DFT results

With r²SCAN, we obtain for V4SiAs2 (space group I4/mcm) a modulus of elasticity in shear of 92.3 GPa, a Young's modulus of elasticity of 216 GPa, a ν of 0.17, a ρ of 6.15 g/cm^3, a K of 110 GPa and a Ranganathan–Ostoja-Starzewski anisotropy index of 0.18.

Calculations on Ca2Pd2Ga (space group #15) with r²SCAN yield a modulus of elasticity in shear of 29.9 GPa, a Young's modulus of elasticity of 78.2 GPa, a ν of 0.31, a ρ of 5.65 g/cm^3, a K of 67.4 GPa and a Ranganathan–Ostoja-Starzewski anisotropy index of 0.40.

With r²SCAN, we obtain for Ti2Co2Pt (space group #127) a modulus of elasticity in shear of 82.1 GPa, a Young's modulus of elasticity of 215 GPa, a ν of 0.31, a ρ of 10.1 g/cm^3, a K of 189 GPa and a Ranganathan–Ostoja-Starzewski anisotropy index of 0.06.

Calculations on Y2NpN4 (space group #55) with r²SCAN yield a modulus of elasticity in shear of 85.3 GPa, a Young's modulus of elasticity of 220 GPa, a ν of 0.29, a ρ of 7.97 g/cm^3, a K of 173 GPa and a Ranganathan–Ostoja-Starzewski anisotropy index of 0.63.